formula	space group	system	theory	remark	highest phonon wavenumber at q = 0 (without LO–TO splitting) [cm⁻¹]
Y3InC	Pm-3m	+2.4% biaxial strain in the (110) plane	PBEsol	without LO-TO splitting	324